Simulation summary

Formula  System  Theory  Remark  Quadrupole coupling C_Q of ¹¹⁵In [MHz]
InGaZnO<sub>4</sub> (amorphous, low density, 5.53 g/cm³)  In atom (bonded to 6 O; 3.34 Å from the defect) at an O vacancy (charge +2; the missing O was bonded to 2 In and 1 Ga; nearest metals In at 2.5 Å, Ga at 3.0 Å, In at 3.0 Å, Zn at 3.1 Å and In at 3.3 Å)  LAK on r2SCAN geometries  such values missed their lab check, which had only other elements; a learned potential made the glass  -122